Computed values

Q: What does r²SCAN+rVV10 give for Sn5Se6 (R-3m) (ε_biax = -1% in the (0001) plane)?
A: The electronic DOS in a window of about ±0.4 eV centered on the Fermi energy is 0.404 states/eV per atom, the elastic strain energy is 1.253 meV/atom and the average in-plane normal stress (+ tensile, − compressive) is -0.707 GPa.

Q: What does HSE06+D3 give for C20H10N2 (P-1)?
A: The calculated E_g^dir is 1.586 eV.

Task: estimate the DFT (r2SCAN) result for Y2MoO6 (Aea2) (on the lattice of Bi2MoO6) (remark: doubtful).
Answer: directionally averaged hole effective mass (harmonic mean) 1.732 m_0

Task: estimate the PBEsol+DMFT result for BaYCuNiO5 (P4mm).
Answer: largest screened d-shell local moment in the paramagnetic phase 1.027 μB, highest instantaneous on-site magnetic moment of the d electrons 1.529 μB and quasi-particle mass in units of the bare band mass 3.362

Q: What does hybrid DFT (HSE06) give for LiBa4Bi3O12 (Im-3m)?
A: The formation enthalpy is -1.84 eV/atom.

Task: estimate the SG4 result for LaGa2 (P6/mmm) (-2% uniaxial strain along [1-100]) (remark: without LO-TO splitting).
Answer: highest phonon wavenumber at q = 0 (without LO–TO splitting) 259 cm^-1

Task: estimate the hybrid DFT (HSE06) result for Ag6SeO6 (R-3) (ε_biax = -1% in the (11-20) plane).
Answer: volume 14.0 Å^3/atom

Task: estimate the PET-OMat-S (machine-learned potential) result for MgHg2Be2S5 (I-4m2).
Answer: G_H 25.79 GPa, Young's modulus (Voigt–Reuss–Hill average) 68.25 GPa, elastic modulus C11 102.5 GPa, elastic modulus C12 31.44 GPa, elastic modulus C13 53.85 GPa and elastic modulus C33 100.0 GPa

Q: What does MACE-MPA-0 (machine-learned potential) give for CdSn3Se4 (R-3m) (R3m ordered phase, 12% dissimilar pairs)?
A: The configurational energy (R-3m ordering taken as zero) is 0.513 meV/atom.

Task: estimate the SG4 result for yttrium dicarbide (C2/m).
Answer: electronic DOS in a window of about ±0.2 eV centered on the Fermi energy 0.119 states/eV per atom

Q: What does DFT-PBEsol give for FeCu12In3 (P4/mmm) (under uniaxial strain of +3% in the [100] direction)?
A: The net magnetization is 0.16 μ_B/atom.

Task: estimate the DFT (r2SCAN) result for PbCd3SeTe3 (Pmm2) (ε_biax = +1% in the (001) plane).
Answer: volume 36.6 Å^3/atom

Task: estimate the DFT (LDA) result for CoAg3C6N6 (P-31m).
Answer: directionally averaged hole effective mass (harmonic mean) 1.132 m_0

Task: estimate the SCAN result for magnesium pyrophosphate (P21/c) (at the lattice parameters of Fe2P2O7).
Answer: directionally averaged hole effective mass (harmonic mean) 3.171 m_0

Task: estimate the PBEsol+SOC result for UFe6Ge6 (P6/mmm).
Answer: electronic DOS in a window of about ±0.4 eV centered on the Fermi energy 1.296 states/eV per atom, largest local spin magnetic moment μ_spin 1.394 μB and magnitude of the largest atomic orbital magnetic moment 0.435 μB

Q: What does MACE-MPA-0 (machine-learned potential) give for Co2PtNi3 (P3m1) (ε_biax = -1.2% in the (0001) plane)?
A: The elastic strain energy is 5.011 meV/atom and the average in-plane normal stress (+ tensile, − compressive) is -5.705 GPa.

Q: What does PET-OMat-S (machine-learned potential) give for Rb3TaSe4 (I-43m) (remark: without LO-TO splitting)?
A: The highest phonon wavenumber at q = 0 (without LO–TO splitting) is 260 cm^-1.

Q: What does hybrid DFT (HSE06) give for Cu8SiGe3S12 (P1)?
A: The calculated band gap is 1.75 eV.

Task: estimate the MACE-MPA-0 (machine-learned potential) result for SnPd2Te3Se3 (P3m1).
Answer: lowest zone-centre optic mode frequency (negative when imaginary) 19.35 cm^-1

Q: What does MACE-MPA-0 (machine-learned potential) give for Pd2Cu3In2 (C2/m) (at the lattice parameters of Pd2Au3In2)?
A: The bulk modulus B_0 is 33 GPa.

Q: What does hybrid DFT (HSE06) give for silver metasilicate (P212121) (+1.5% equibiaxial strain in (001), other strain components zero)?
A: The calculated E_g^dir is 2.057 eV.

Task: estimate the hybrid DFT (HSE06) result for Ti4C2TeSe (P-6m2).
Answer: formation enthalpy -1.05 eV/atom

Task: estimate the DFT-PBEsol result for Pd4Zn3Al (I4/mmm).
Answer: lowest zone-centre optic mode frequency (negative when imaginary) 87.37 cm^-1

Q: What does MACE-MPA-0 (machine-learned potential) give for Mn3FeCoGe3 (P6322)?
A: The formation enthalpy is -0.14 eV/atom.